lithium dysprosium selenide (LiDySe2) [R-3m], (11-20) facet, 4.0 Å film
functional: PBEsol+D3(BJ)+U
IP: 5.48 eV

intermetallic Cr2Co3Ir3 [Fmmm]
functional: MACE-MPA-0 (machine-learned potential)
atomic volume: 12.6 A^3/atom